Computed values

Ta substituting for Al at the Σ5 (210)[001] symmetric tilt grain boundary in L12 Al3Sc, substituting for Al 1.3 Å from the boundary plane, one solute atom per 1.12 nm² by DFT (r2SCAN) (remark: not checked against measurements) → segregation energy E_seg (zero: solute substituting in bulk Al₃Sc, negative: bound) 0.41 eV